Computed values

- Hf3Ge3N4O6 (Amm2): PBE effective mass of electrons 0.31 m₀
- Zn3TeO2 (Cmc21): PW91 effective mass of electrons 0.10 m₀
- TiNaAgO3 (C2/c): AM05 effective mass of electrons 0.53 m₀
- Cs2ClBr (R-3m): PBEsol effective mass of electrons 0.40 m₀
- GeBiSbTe4 (R3m): r2SCAN+rVV10 (remark: doubtful) effective mass of electrons 0.24 m₀
- Zr4S5O3 (Pm): r²SCAN (remark: doubtful) effective mass of electrons 0.78 m₀
- MgCo2S4 (magnesium cobalt sulfide) (Fd-3m): SCAN effective mass of electrons 0.78 m₀
- AlGa2AsSb2 (Imm2): r²SCAN effective mass of electrons 0.05 m₀
- ZrNI (R-3m), sheet, 1 layer: optB88-vdW effective mass of electrons 0.61 m₀
- MgCaGe (F-43m): r²SCAN effective mass of electrons 0.36 m₀
- ZrGeSi4N8 (F-43m): GFN1-xTB (tight binding) effective mass of electrons 0.42 m₀
- Al4GaInB2P8 (Pm): PBE+D3(BJ) effective mass of electrons 0.36 m₀
- Al8AsP3Sb4 (R3m): PBE+D3(BJ) effective mass of electrons 0.22 m₀
- SnZn2Cd2GeO8 (Pmm2): PW91 effective mass of electrons 0.17 m₀
- W2Se3Te (C2/m): r2SCAN+D3(BJ) (remark: doubtful) effective mass of electrons 0.55 m₀
- HfZrS4 (C2/m), sheet, 1 layer: GLLB-SC (remark: doubtful) effective mass of electrons 0.54 m₀